Task: estimate the PBEsol on r2SCAN+rVV10 geometries result for an unsupported 8-cation-layer (101) slab cleaved from ferroelectric o-Hf₀.₅Zr₀.₅O₂ (Pca21) (polar c axis, alternating Hf and Zr planes, under +3% biaxial strain, clean surfaces) (remark: not checked against measurements; includes the effect of the field from its faces' net charge; it may have no barrier to the lower form; only metastable).
Answer: surface excess energy per unit area, averaged over both sides and referenced to the equally strained crystal 1.612 J/m^2 and energy relative to the unstrained bulk monoclinic (P21/c) phase 610.9 meV per cation

Task: estimate the r2SCAN+rVV10 result for an unsupported 4-cation-layer (001) slab cleaved from ferroelectric o-HfO₂ (Pca21) (c as the polar axis, uptake of 2 H₂O per surface in a 26 Å² cell) (remark: not checked against measurements; includes the effect of the field from its faces' net charge; it may have no barrier to the lower form; only metastable).
Answer: slab energy in excess of the bulk crystal and free H₂O at 0 K, divided by the total area of both surfaces 0.068 J/m^2, relative energy (references: bulk monoclinic P21/c and free H₂O, 0 K) 72.6 meV per cation and energy relative to the most stable structure found for this film 82 meV per cation

Task: estimate the one-shot HSE06 on r2SCAN+rVV10 orbitals and geometries result for an unsupported 8-cation-layer (101) slab cleaved from ferroelectric o-ZrO₂ (Pca21) (c as polar axis, both surfaces NH-substituted (3 NH for 3 O per 37 Å² on each), P+ and P− faces as cut) (remark: not checked against measurements; the film left that phase as it relaxed, and what it became depends on the search).
Answer: excess energy normalised to surface area, averaged over both sides, taking the crystal and free NH₃ and H₂O at 0 K as zero 2.785 J/m^2, ΔE vs. bulk m-phase (P21/c) and free NH₃ and H₂O at 0 K 868.2 meV per cation and substitution energy relative to the clean slab, per O replaced by NH, with NH₃ as reactant and H₂O as by-product (negative if exothermic) 0.776 eV